formula; symmetry; system; theory; remark; result
pyrite-type palladium diselenide; -; Na substituting for Pd (NaPd), sublattice concentration 1/8; optB88-vdW; -; density of states N(E) averaged over approximately EF ± 0.4 eV 0.543 states/eV per atom
Ti2W; P-3m1; -; OFR2; -; density of states N(E) averaged over approximately EF ± 0.4 eV 1.385 states/eV per atom
SrAg4Ge2(100) surface; Cmmm; film thickness 8.8 Å; HISS; doubtful; density of states N(E) averaged over approximately EF ± 0.2 eV 0.331 states/eV per atom
ScPd2Ni; P4/mmm; neutral antisite Pd on the Ni sublattice (PdNi), 32-atom supercell; r2SCAN; -; "density of states N(E) averaged over approximately EF ± 0.4 eV 0.625 states/eV per atom; spin polarization P close to the Fermi level -47.13 %; largest single-site spin moment (m_max) 0.506 μB"
Rh2Al3; P-3m1; neutral Rh interstitial, 30-atom cell; HSE12; -; density of states N(E) averaged over approximately EF ± 0.4 eV 0.281 states/eV per atom
MoAl5; R-3c; Zr substituting for Mo (ZrMo), sublattice concentration 1/8; HSE06; -; substitution energy -0.01 eV
GdSeO3Cl; Pnma; -; BEEF-vdW; -; net magnetic moment μ 1.17 μ_B/atom
CrMnSb2O8(010) surface; Cmmm; film thickness 9.9 Å; r2SCAN; not the ground state; surface formation energy 0.64 J m-2